Computed values

| Formula | Case | Theory | Remark | Result |
|---|---|---|---|---|
| the aqueous cleavage of the Si-N bond of Si(NH2)3-NHSiH3 (a cluster model of silicon nitride) by HF2⁻ | 3 further explicit waters, etchant at 1 mol/L, associative path | ωB97M-V/SMD//B3LYP-D4 | this method missed its lab check | electronic energy of the third intermediate relative to the separated reactants (adduct) -68.5 kJ/mol; electronic energy of the fourth transition state relative to the separated reactants (Si-N breaks) -57.3 kJ/mol; electronic energy of the product complex relative to the separated reactants -102.4 kJ/mol |
| Si–O bond scission in Si(CH₃)(OH)₂–OSi(OH)₃ (low-k SiCOH cluster model) by HF together with H₃O⁺ in water | associative reaction path, 1 M etchant as a preformed complex, 3 added explicit waters | ωB97M-V/SMD//B3LYP-D4 | this method missed its lab check | electronic energy of the third intermediate relative to the separated reactants (adduct) -38.2 kJ/mol; electronic energy of the fourth transition state relative to the separated reactants (Si-O breaks) -38.3 kJ/mol; electronic energy of the product complex relative to the separated reactants -74.9 kJ/mol |